DFT results

formula & space group & case & theory & surface energy per unit area [J m⁻²] \\
\hline
AgCu$_2$PSe$_4$ & No. 121 & (102) surface & r²SCAN & 0.36 \\
Nd$_2$SnTe (neodymium tin telluride) & No. 141 & (100) surface & r²SCAN & 0.57 \\
LaPd$_2$Sb$_2$ (lanthanum palladium antimonide) & No. 129 & (103) surface & r²SCAN & 0.83 \\
InZr3N2 & P63/mmc & (10-10) surface & r²SCAN & 1.57 \\
germanium dioxide (GeO$_2$) & No. 122 & (310) surface & r²SCAN & 0.99 \\
ZrTi$_2$N$_2$ (zirconium titanium nitride) & No. 164 & (01$\bar{1}$2) surface & r²SCAN & 1.58 \\
NaB6 & Pm-3m & (211) surface & GGA-PBEsol & 1.72 \\
D023 MnPd$_3$ & - & (001) surface & r²SCAN & 1.72 \\
V4Si2C & Pbam & (011) surface & r²SCAN & 2.87 \\
HgGa$_4$As$_4$S & No. 82 & (120) surface & r2SCAN+rVV10 & 0.68 \\
Mg$_2$Pd$_5$Al intermetallic & No. 55 & (001) surface & r²SCAN & 1.57 \\
Y5AuTe4 & I4/m & (110) surface & r²SCAN & 0.58 \\
hcp Gd & P63/mmc & (20-21) surface & r²SCAN & 0.99 \\
Tb2Al & Pnma & (013) surface & r²SCAN & 1.14 \\
CaLaZn$_{10}$ intermetallic & No. 191 & (11$\bar{2}$2) surface & r²SCAN & 1.05 \\
Hf$_4$NbGe$_4$ (hafnium niobium germanide) & No. 62 & (031) surface & r²SCAN & 1.88 \\